Computed values

Compound & Case & Functional & Mean NN distance [Å] & Geometric slab thickness excluding atomic radii [Å] & Smallest interatomic separation [Å] \\
\hline
theta-TaN (11-20) & 5.9 Å thick & PBE & 2.119 & 4.210 & 2.062 \\